An In atom (neighbours O at 2.06, 2.10, 2.14, 2.17 and 2.50 Å; nearest metal In at 3.15 Å; 2.62 Å from the defect) at interstitial H (charge +1; as a hydroxyl; nearest metals Zn at 2.4 Å, In at 2.6 Å, In at 2.7 Å, In at 3.0 Å and In at 3.1 Å) in In-Zn-O in the amorphous phase (In:Zn at. ratio 5:1) was studied in DFT (r2SCAN) (remark: such values missed their lab check, which had only other elements; a learned potential made the glass; the sign means little, as η is near 1), where its ¹¹⁵In NMR quadrupolar coupling parameter C_Q equals 267 MHz and its η$_{Q}$ equals 0.97.

Within r²SCAN+rVV10 on r²SCAN geometries, the recoil ejection of AlCl from the surface of initially clean Al(111) with 1.2 Cl atoms added per nm² (kick along the outward normal to the group fragment of 1 Al and 1 Cl as a whole, which has 6 Al-Al bonds to the surface and whose Al lies 2.18 Å below the highest atom, 0.83 nm² cell at 0 K) (remark: the same calculation in r2SCAN missed its lab check on differences between elements' cohesive energies) is found to have a frozen-atom removal energy (to take neutral fragment of 1 Al and 1 Cl far away with every atom frozen) of 2.66 eV.

Within DFT (r2SCAN), the point defect $\mathrm{Mg_{Ta}}$ in CTa (Fm-3m) (rich limits from the elemental reference phases or the onset of spontaneous vacancy formation, neglecting secondary compound phases) (remark: not checked against measurements) is found to have a Mg impurity formation energy in the Ta-rich limit, referenced to bulk Mg of 0.28 eV and a Mg impurity formation energy in the C-rich limit, referenced to bulk Mg of -0.35 eV.

Within B3LYP-D4/C-PCM, the aqueous Sc(OH)F(H$_{2}$O)-NHSc(OH)$_{2}$(H$_{2}$O) + HF reaction (Sc–N cleavage, ScN cluster model) (3 additional explicit water molecules, 1 M etchant, pathway in which the metal first binds the incoming group) (remark: this method missed its lab check; the metal has fewer neighbors than in many solids, so may react far more easily than its film; the metal may hold too few waters; ωB97M-V's barriers on metals are below measured ones; forms with a further bridge, which can be much lower, were left out) is found to have a ΔG at 25 °C from the lower to the upper of the two points defining the ωB97M-V barrier of 46.0 kJ/mol.

Within RPBE-D3//r²SCAN+rVV10, adsorbed SiH$_{2}$Cl$_{2}$ on the hydroxylated (001) surface of monoclinic ZrO$_{2}$, with 7.5 bridging OH groups per nm² (undissociated, 0.93 molecules/nm²) (remark: not checked against measurements; partly dissociated, with a bond stretched by over 18%) is found to have a binding energy to the surface (negative if bound) of -1.37 eV.

Within LC-ωPBE-D3(BJ)/SMD//B3LYP-D4 with no outer waters, the aqueous conversion of [Hg(C3H4N2)2(H2O)2]²⁺ (roughly seesaw, singlet, ligand bound by 2 ring N, protonated at ring N ×2) to [Hg(C3H4N2)2]²⁺ (linear, singlet, ligand bound by 2 ring N, protonated at ring N ×2) (balanced by liquid water; ligand, in any protonation state: imidazole) (remark: not checked against measurements) is found to have a standard Gibbs energy difference (products − reactants) at 25 °C of -9.5 kJ/mol.

Within binary-encounter-Bethe (BEB) theory on Hartree-Fock orbitals with an ωB97M-V threshold, gaseous MnO (name: manganese monoxide) (remark: not checked against measurements; its ionization threshold is unsure) is found to have an electron-impact ionization rate constant (Maxwellian EEDF, T$_{e}$ = 2 eV) of 3.7e-16 m³/s, an electron-impact ionization rate constant (Maxwellian EEDF, T$_{e}$ = 3 eV) of 2.2e-15 m³/s, an electron-impact ionization rate constant (Maxwellian EEDF, T$_{e}$ = 5 eV) of 1e-14 m³/s and an electron-impact ionization rate constant (Maxwellian EEDF, T$_{e}$ = 10 eV) of 4.2e-14 m³/s.

Within HSE06 (relaxed in HSE06), N_O in amorphous In-Ga-Zn-O (In:Ga:Zn = 2:3:1) (E$_{F}$ at the conduction band edge, referenced to half the total energies of N$_{2}$ and O$_{2}$) (remark: a learned potential made the glass; not checked against measurements, and a related check on crystals missed) is found to have a site-to-site variation (standard deviation) of ΔH$_{f}$ for the defect with charge +1 of 0.52 eV.

Within PBEsol on r²SCAN geometries, diffusion of interstitial iron in RuSi (Pm-3m) (remark: not checked against measurements) is found to have a migration energy for three-dimensional diffusion of 0.23 eV and a solution energy at the highest saddle point, relative to bulk Fe of 5.91 eV.

Within r²SCAN molecular dynamics, one impact of a neutral 25 eV Ar atom on hydrogen-terminated silicon (111) surface with one H on each topmost atom (normal incidence at 0 K, aimed 0.1 Å off the highest Si, the path missing an H 1.5 Å above the top by 0.10 Å and a top-level Si by 0.10 Å, z measured downward from the host's highest atom, negative above it) (remark: one trajectory, not a mean) is found to have a change in potential energy ΔU at t = 1.2 fs of 0.00 eV, a change in potential energy ΔU at t = 7.1 fs of 0.12 eV, a change in potential energy ΔU at t = 13 fs of 1.01 eV, a change in potential energy ΔU at t = 19 fs of 4.75 eV, a change in potential energy ΔU at t = 22.3 fs of 7.47 eV and a change in potential energy ΔU at t = 26.4 fs of 4.37 eV.

A Zn atom (bonded to 4 O; 2.53 Å from the defect) at two interstitial H from a split H2 (charge 0; as one H on metal and a hydroxyl; the metals nearest to either H are In at 1.9 Å, Zn at 2.4 Å, Zn at 2.4 Å, Zn at 2.5 Å and Zn at 2.5 Å) in amorphous phase of In-Ga-Zn-O with 2:1:2 cation stoichiometry was studied in DFT (r2SCAN) (remark: such values missed their lab check; a learned potential made the glass), where its ⁶⁷Zn quadrupolar coupling constant C_Q equals 21.3 MHz and its η$_{Q}$ equals 0.75.

interstitial H near the interface of SiO2 on relaxed Si0.25Ge0.75(001) (0.6 Å into the Si$_{0.25}$Ge$_{0.75}$ from interface 2, 2 Si neighbours at charge +1, 1 Si at charge -1) was studied in HISS (remark: one site in one model; its rebonding leaves an atom further out short of a bond; the same calculation in HSE06 missed its lab check), where its U_eff (q = 0) equals -0.42 eV.

Within hybrid DFT (HSE06), the ($\mathrm{Hf_{Al}}$ + $\mathrm{H_{i}}$) complex in wurtzite AlN (charge +1, spin 1/2, about Cs symmetry, nucleus: Al with 4 N at 1.88 to 1.90 Å, 3.91 Å from the atom with the most spin, mean of 2 alike) (remark: this charge is never the stable one; the isotropic part lacks core polarization) is found to have a smallest-magnitude principal value of the ²⁷Al hyperfine tensor of 22.0 MHz, a ²⁷Al principal hyperfine constant A$_{ii}$ (middle in magnitude) of 22.1 MHz and a ²⁷Al principal hyperfine constant A$_{ii}$ (largest in magnitude) of 31.6 MHz.

the insertion reaction SiH(CH$_{3}$)$_{3}$ + SiCl$_{2}$ → CH$_{3}$SiH(CH$_{3}$)SiCl$_{2}$CH$_{3}$ in the gas phase was studied in transition-state theory with Eckart tunneling on CCSD(T)//ωB97X-D3(BJ) (remark: the same calculation in ωB97M-V missed its lab check on rates; may be far slower at low pressure), where its log10 k at 100 °C (high-pressure limit, k in cm³ molecule⁻¹ s⁻¹) equals -30.4, its log10 k at 200 °C (high-pressure limit, k in cm³ molecule⁻¹ s⁻¹) equals -27.2, its log10 k at 300 °C (high-pressure limit, k in cm³ molecule⁻¹ s⁻¹) equals -25.1 and its log10 k at 400 °C (high-pressure limit, k in cm³ molecule⁻¹ s⁻¹) equals -23.6.

Within rev-vdW-DF2, the reaction Ru(Cp)* → Ru(cyclo[CCHCHCHCH])* + H* on Al/Ru-terminated RuAl(110) (remark: this method puts whole depositions too far uphill; an adsorbate's ring lies on the surface, and has nearly left its metal) is found to have a reaction energy with each species adsorbed separately of -0.08 eV.

Within PBE0-D3(BJ)/SMD//B3LYP-D4, the aqueous cleavage of the Sn-O bond of Sn(OH)2F-OSn(OH)3 (a cluster model of SnO2) by HF2⁻ (3 further explicit waters, etchant at 1 mol/L, a path on which the metal first binds the new group) (remark: this method missed its lab check; includes the metal's uptake of water; the metal may hold too few waters; forms with a further bridge, which can be much lower, were left out) is found to have a Gibbs free energy of association of the separated reactants into the reactant complex at 25 °C of -88.4 kJ/mol, a Gibbs free energy of the first transition state (Sn-F bond formation and H transfer) relative to the separated reactants at 25 °C of -68.3 kJ/mol, a G(first intermediate) − G(separated reactants) at 25 °C (intermediate with the bond intact and a new non-water group on the metal) of -112.9 kJ/mol, a ΔG(separated reactants → TS2) for Sn–F bond formation with transfer of H at 25 °C of -74.5 kJ/mol, a Gibbs energy of the 2nd intermediate with respect to the infinitely separated reactants at 25 °C (bond retained, new group other than water coordinated to the metal) of -148.0 kJ/mol and a Gibbs energy of the third transition state relative to the separated reactants (Sn-O forms and Sn-O breaks, 25 °C) of -63.0 kJ/mol.

Within rev-vdW-DF2//r²SCAN+rVV10, the reaction 1/2 O2(g) → O(surface) on O/Ir(100) with 20.4 O atoms nm⁻² adsorbed on the originally clean surface (A = 1.18 nm² per surface cell) (remark: r2SCAN+rVV10 missed its lab check; a rebuilt layer, which a real surface needn't reach; r2SCAN+rVV10's magnetism here may be an artefact; this coverage is unstable against its neighbours, or a lower structure was missed) is found to have an average reaction energy from zero to this coverage of -1.34 eV and an incremental reaction energy, averaged from 13.6 per nm² up to this coverage of -0.57 eV.

Within B3LYP-D4/C-PCM with no outer waters, [Ru(CH$_{2}$N$_{5}$)$_{2}$(H$_{2}$O)$_{4}$] dissolved in water (octahedral, singlet, ligand bound by 2 ring N; ligand, in any protonation state: 5-aminotetrazolate) is found to have a highest ν$_{harm}$ of 3808 cm^-1.

An In atom (bonded to 5 O; to 6 O without the defect; 2.34 Å from the defect) at an O vacancy (charge 0; the missing O was bonded to 2 In, 1 Ga and 1 Zn; nearest metals In at 2.3 Å, In at 2.4 Å, Zn at 2.5 Å, Ga at 3.0 Å and Zn at 3.2 Å) in amorphous In-Ga-Zn oxide (In:Ga:Zn = 2:1:3) was studied in LAK on r²SCAN geometries (remark: such values missed their lab check, which had only other elements; a learned potential made the glass), where its ¹¹⁵In NMR quadrupolar coupling parameter C_Q equals -250 MHz.

CH$_{3}$CH(CH$_{3}$)OH(ads) → CH$_{3}$CH(CH$_{3}$)O(ads) + H(ads) on the Pt(111) surface was studied in RPBE//rev-vdW-DF2 (remark: not checked against measurements), where its reaction energy with each species adsorbed separately equals 0.84 eV.

Ti on Hf's site next to Zr on Hf's site in monoclinic HfO2 (P21/c) (charge 0) was studied in DFT (r2SCAN) (remark: such values missed their lab check), where its O 1s initial-state CLS (binding-energy scale, perfect-crystal reference) of one atom at a distance of 0.5 Å from the defect centre equals 0.29 eV, its O 1s initial-state CLS (binding-energy scale, perfect-crystal reference) of one atom at a distance of 2.3 Å from the defect centre equals 0.03 eV, its O 1s initial-state CLS (binding-energy scale, perfect-crystal reference) of one atom at a distance of 2.4 Å from the defect centre equals -0.04 eV, its O 1s initial-state CLS (binding-energy scale, perfect-crystal reference) of one atom at a distance of 2.5 Å from the defect centre equals 0.06 eV, its O 1s initial-state CLS (binding-energy scale, perfect-crystal reference) of one atom at a distance of 2.8 Å from the defect centre equals 0.42 eV and its initial-state O 1s core-level binding energy shift relative to pristine bulk for an atom 2.9 Å from the defect center (3rd highest value among 3 inequivalent site types at that distance) equals -0.17 eV.

The band of the skeletal bend at N bonded to two C and two Ru (mixed with the rock of CH3 bonded to N; the higher in wavenumber of 2 such; one mode per cell) at the reacting site after the step Ta(NMe2)5 → Ta(NMe2)4* + NMe2* on clean Ru(0001) surface (A$_{cell}$ = 1.0 nm²) was studied in rev-vdW-DF2 (remark: not checked against measurements; the product may have lower forms), where its infrared intensity per cell for polarization perpendicular to the surface equals 0.0 km/mol.

the gas-phase reaction Rh(acac)(COD) + CH$_{3}$OH → RhH(CH$_{3}$O)(acac)(COD) (acac: acetylacetonate, cod: 1,5-cyclooctadiene) was studied in ωB97M-V//ωB97X-D3(BJ), where its Eckart transmission coefficient for the highest-energy transition state at 100 °C equals 2.8, its Eckart transmission coefficient for the highest-energy transition state at 200 °C equals 1.8, its Eckart transmission coefficient for the highest-energy transition state at 300 °C equals 1.5 and its Eckart transmission coefficient for the highest-energy transition state at 400 °C equals 1.3.

gaseous As(NEtMe)2(OH)⁺ (doublet, cation of: bis(ethylmethylamino)(hydroxy)arsine) was studied in ωB97X-D3(BJ), where its shortest centre–ligand As–N bond distance equals 1.770 Å, its largest As–N separation between centre and ligand equals 1.999 Å, its R_As–O equals 1.764 Å, its N–As–N angle equals 95 deg, its smallest N–As–O bond angle equals 90 deg and its largest nitrogen–arsenic–oxygen bond angle equals 100 deg.

the gas-phase dissociative ionization e⁻ + NbCl4(OtBu) → NbCl4 + OtBu⁺ (rearranged) + 2 e⁻ was studied in PBE0-D3(BJ)//ωB97X-D3(BJ) (remark: not checked against measurements), where its thermodynamic threshold (T = 0 K) equals 9.25 eV.

an interstitial Mg impurity in hydrogenated silicon carbonitride dielectric (amorphous SiCN:H, [H] = 21 at.%) (charge state 0, ground-state site in each structural model, averaged over models) was studied in DFT (r2SCAN) (remark: the glass is a bond-switching model; the guest binds to a flaw of the glass in some cells), where its net Bader charge of Mg equals 1.70 e and its total spin magnetic moment equals 0.0 Bohr magnetons.

An O atom (bonded to 2 In and 1 Zn; 2.88 Å from the defect) at an O vacancy holding one H (charge +1; as H on metal; the missing O was bonded to 3 In and 1 Zn; nearest metals In at 2.2 Å, In at 2.3 Å, Zn at 2.7 Å, In at 2.7 Å and Zn at 3.6 Å) in amorphous In-Ga-Zn oxide (In:Ga:Zn = 10:1:1) was studied in HSE06 on r²SCAN geometries (remark: such values missed their lab check; a learned potential made the glass), where its oxygen-17 quadrupolar coupling C_Q equals -6.21 MHz.

An In atom (bonded to 6 O; 3.70 Å from the defect) at an O vacancy holding one H (charge +1; as H on metal; the missing O was bonded to 1 In and 3 Zn; nearest metals Zn at 1.8 Å, Zn at 1.8 Å, Zn at 2.0 Å, In at 2.4 Å and Ga at 3.6 Å) in amorphous In-Ga-Zn oxide (In:Ga:Zn = 1:1:4) was studied in DFT (r2SCAN) (remark: such values missed their lab check, which had only other elements; a learned potential made the glass), where its ¹¹⁵In NMR quadrupolar coupling parameter C_Q equals 226 MHz and its η$_{Q}$ equals 0.08.

the gas-phase dissociative ionization e⁻ + BCl2(hfac) → BCl(hfac)⁺ + Cl + 2 e⁻ (hfac: hexafluoroacetylacetonato) was studied in ωB97M-V//ωB97X-D3(BJ) (remark: not checked against measurements), where its thermodynamic threshold (T = 0 K) equals 10.50 eV.

Within G0W0@ωB97X-D3(BJ)//ωB97X-D3(BJ), gaseous ZnF2 (name: zinc difluoride) (remark: not checked against measurements) is found to have an ionization energy of occupied level 2, counted from the highest, degenerate levels grouped of 14.6 eV, an ionization energy of occupied level 3, counted from the highest, degenerate levels grouped of 15.0 eV, an ionization energy of occupied level 4, counted from the highest, degenerate levels grouped of 15.0 eV, an ionization energy of occupied level 5, counted from the highest, degenerate levels grouped of 19.5 eV, an ionization energy of occupied level 6, counted from the highest, degenerate levels grouped of 19.5 eV and an ionization energy of occupied level 7, counted from the highest, degenerate levels grouped of 35.5 eV.

Within HSE06 on r²SCAN+rVV10 geometries, polar orthorhombic (Pca21) HfO2 with Ti on 12.5% of the cation sites ((001) film at -2% biaxial strain, one quasi-random Hf28Ti4O64 cell, uniform polarization reversal with the polar and spacer layers swapping roles) (remark: not checked against measurements) is found to have an energy barrier for polarization reversal of 83.3 meV per formula unit.

Diffusion of interstitial rhenium in N$_{3}$Ta$_{4}$ (I4/mmm) (NaCl-derived structure with ordered structural vacancies) was studied in DFT (r2SCAN) (remark: not checked against measurements; the ideal crystal is unstable in this method), where its migration energy for three-dimensional diffusion equals 2.83 eV and its solution energy at the highest saddle point, relative to bulk Re equals 11.09 eV.